Q: What does GAM give for the (100) surface of Mg2Zn3SSe4 (Imm2) (8.0 Å film) (remark: doubtful: it includes the strain energy of another functional's geometry)?
A: The surface energy is 0.34 J/m2.

Task: estimate the MS-PBEl result for the (110) surface of TaAu2Cu (P4mm) (8.1 Å film).
Answer: work function 4.53 eV

Q: What does DFT (r2SCAN) give for ordered Cd0.8Hg0.2S0.4Se0.6 (Cm)?
A: The volume is 27.6 Å³/atom.

Task: estimate the DFT (r2SCAN) result for MgCu3Zn2 (P6_3/mmc).
Answer: density of states within about 0.4 eV of the Fermi level 0.235 states/eV per atom

Q: What does PET-OMat-S (machine-learned potential) give for TiWCo4Ru2Al4 (Pmm2)?
A: The formation energy is -0.49 eV/atom.

Q: What does DFT (r2SCAN) give for a NbFeNi2(100) slab (I4/mmm) (7.2 Å film)?
A: The magnetic moment is 0.51 μB/atom.

Task: estimate the r2SCAN+SOC result for a neutral missing Pd atom in Pd2Au (I4/mmm) (27-atom cell, Pd-rich).
Answer: formation energy 1.22 eV

Q: What does rev-vdW-DF2 give for Nb5Se4 (I4/m) (remark: doubtful: the average over energy may be far from the value at the Fermi level itself, and can even change the other way)?
A: The density of states within about 0.4 eV of the Fermi level is 0.577 states/eV per atom.

Q: What does DFT (LDA) give for Ga substituting for Pb (site 3 of 4) in Pb4Sn3S7 (C2) (1 in 8)?
A: The theoretical gap between filled and empty levels is 0.000 eV.

Q: What does rVV10 give for P replacing S (site 1 of 2) in ordered GeS0.25Se0.75 (Pm) (1 in 4)?
A: The substitution energy is 1.70 eV.

Q: What does BLYP give for a MgTe(010) slab (Pmmn) (7.0 Å film)?
A: The electron affinity is 2.85 eV.

Task: estimate the DFT (PBEsol) result for a Mg2CdN2(110) slab (I4/mmm) (8.8 Å film).
Answer: surface energy 0.65 J/m2

Q: What does optB88-vdW give for a neutral Ir-on-In antisite in IrIn2 (Fm-3m) (24-atom cell)?
A: The density of states within about 0.4 eV of the Fermi level is 0.610 states/eV per atom.

Task: estimate the hybrid DFT (HSE06) result for the (010) surface of In4HgTe3 (P2/c) (8.7 Å film).
Answer: work function 4.74 eV

Q: What does DFT (PBEsol) give for Sr4PbO6 (R-3c) (remark: doubtful: two programs disagree under PBEsol)?
A: The hole mass (harmonic mean over directions) is 2.556 m_e.

Q: What does GAM give for ZrTiSn (I4/mmm) (remark: doubtful)?
A: The largest spin moment on one atom is 0.000 μB.

Task: estimate the mTASK result for the (100) surface of Na4TlI5 (Immm) (9.1 Å film).
Answer: electron affinity 0.50 eV

Q: What does rev-vdW-DF2 give for a Ti2C(11-20) slab (P-3m1) (9.1 Å film)?
A: The work function is 3.53 eV.

Q: What does DFT (PBEsol) give for a W2B3(100) slab (Imm2) (7.6 Å film)?
A: The surface energy is 3.80 J/m2.

Task: estimate the MACE-MPA-0 (machine-learned potential) result for ordered Ba2As0.5P0.5 (P4/mmm).
Answer: volume 39.4 Å³/atom

Task: estimate the DFT (LDA) result for a HfO2(010) slab (Pmn2_1) (10.2 Å film).
Answer: electron affinity 4.34 eV
In experiments on HfO2 (phase not stated), the electron affinity is 2.5 eV.

Task: estimate the PET-OMat-S (machine-learned potential) result for the (001) surface of MgRh2Si (Cmcm) (14.0 Å film).
Answer: surface energy 1.75 J/m2

Task: estimate the hybrid DFT (HSE06) result for a Sc2Ta3C4(001) slab (C2/m) (6.9 Å film).
Answer: theoretical band gap 0.00 eV

Q: What does AM05 give for a CaMgYZn(110) slab (F-43m) (10.4 Å film) (remark: doubtful: it includes the strain energy of another functional's geometry)?
A: The surface energy is 1.01 J/m2.